DFT results

1. Al2CuNi3Hf2(11-20) slab in P3m1, 4.1 Å film: HSE12s DOS near EF (about ±0.2 eV) 0.592 states/eV per atom
2. Co2Rh3PtNi2 in Cm: PET-OMat-S (machine-learned potential) V/N 12.8 A^3/atom
3. PdIr2Si2(100) slab in P4/mbm, 14.0 Å film: HSEsol+SOC work function φ 5.12 eV
4. Ga2Mg in I4/mmm, In at the Mg position (InMg), 1 in 9: DFT (r2SCAN) ΔE_sub 0.46 eV
5. Ti3Rh6SnGe2 in Immm: HSE12 DOS near EF (about ±0.4 eV) 0.158 states/eV per atom, ΔE_mix vs. I4/mmm TiRh2Sn and I4/mmm TiRh2Ge 6.410 meV/atom
6. Sr3AsSb(100) slab in Pmmn, 9.5 Å film: DFT (LDA) (remark: doubtful: it includes the strain energy of another functional's geometry) specific surface energy 0.94 J/m2
7. NiCo8 in I4/mmm, neutral C in an interstitial position (C_{i}), 27-atom cell: DFT (r2SCAN) DOS near EF (about ±0.4 eV) 0.890 states/eV per atom, spin polarization near EF -68.91 %, net magnetic moment of the simulation cell (spin only) 43.95 μ_B, largest atomic spin magnetic moment 1.972 μ_B
8. YLaSiO5 in Pc, Sb at the Si position (SbSi) (site 1 of 2), 1 in 4: r²SCAN+rVV10 net magnetic moment of the simulation cell (spin only) 1 μ_B, largest atomic spin magnetic moment 0.210 μ_B